Calculated properties

aqueous-phase reaction of NH2O⁻ with the hydrogen-terminated Si10 cage that cleaves the Si(OH)-Si bond at a corner representing the (111) surface, plus 3 explicit H2O, etchant conc. 1 M, proceeding associatively
functional: ωB97M-V/SMD//B3LYP-D4
remark: this method missed its lab check; no saddle was found, so a constrained structure stands in for it
Eel(TS2, Si–Si breaking) − Eel(separated reactants): -50.9 kJ mol⁻¹

the aqueous cleavage of the Ge-Si bond of Ge(OH)2-Si on an edge of a ten-atom cage cut from silicon and capped with H, as on a (100) face, with Si elsewhere (a cluster model of SiGe) by HF, 3 further explicit waters, etchant at 1 mol/L, associative path
functional: ωB97M-V/SMD//B3LYP-D4
remark: this method missed its lab check; no saddle was found, so a constrained structure stands in for it
Eel(TS2, Ge–Si cleavage) − Eel(separated reactants): 63.8 kJ mol⁻¹

aqueous Sn(OH)3-OSn(OH)3 + H3PO4 reaction (Sn–O cleavage, SnO2 cluster model), 1 M etchant, 2 more waters treated explicitly, bond from the metal to the incoming group forms first
functional: ωB97M-V/SMD//B3LYP-D4
remark: this method missed its lab check; no saddle was found, so a constrained structure stands in for it; includes the metal's uptake of water; the metal may hold too few waters; forms with a further bridge, which can be much lower, were left out
TS2 electronic energy referenced to the free reactants (Sn-O bond-forming step): -170.7 kJ mol⁻¹
TS3 electronic energy (Sn-O bond breaks, vs. free reactants): -138.3 kJ mol⁻¹

aqueous In(OH)2(H2O)-OIn(OH)2(H2O) + HCl reaction (In–O cleavage, In2O3 cluster model), microsolvated by 3 additional H2O, c(preassociated etchant) = 1 mol/L, entering ligand first adds to the metal center
functional: ωB97M-V/SMD//B3LYP-D4
remark: this method missed its lab check; includes the metal's uptake of water; the metal may hold too few waters; forms with a further bridge, which can be much lower, were left out
Eel(TS2, In–O cleavage) − Eel(separated reactants): -156.0 kJ mol⁻¹

Si cluster model SiH(SiH3)2-H undergoing Si-H oxidation by aqueous HO2⁻, oxidation via a stepwise pathway, no additional explicit solvent water, etchant at 1 M
functional: ωB97M-V/SMD//B3LYP-D4
remark: this method missed its lab check; probably too high, as this functional overestimates saddles with a long O-O bond; with so few waters the separated reactants lie too high, so the etchant seems too reactive
ΔE_TS2 vs. isolated reactants, H-O formation + Si-H scission + O-O scission: 21.0 kJ mol⁻¹

the aqueous cleavage of the Y-O bond of Y(OH)2(H2O)-OSi(OH)3 (a cluster model of a silicate of Y) by H3PO4, 3 further explicit waters, etchant at 1 mol/L, a path on which the metal first binds the new group
functional: ωB97M-V/SMD//B3LYP-D4
remark: this method missed its lab check; includes the metal's uptake of water; the metal may hold too few waters; forms with a further bridge, which can be much lower, were left out
TS2 electronic energy referenced to the free reactants (Y-O bond-forming step): -216.1 kJ mol⁻¹
relative electronic energy of intermediate 2 with the bond uncleaved and a new ligand other than water at the metal center (separated reactants = 0): -240.3 kJ mol⁻¹

H3PO4-assisted hydrolysis of the Si–N bond in the silicon nitride cluster model Si(NH2)(OH)2-NH2 in aqueous solution, plus 3 explicit H2O, etchant conc. 1 M, proceeding associatively
functional: ωB97M-V/SMD//B3LYP-D4
remark: this method missed its lab check
ΔE(TS2, 2 H transfers) relative to separated reactants: -82.9 kJ mol⁻¹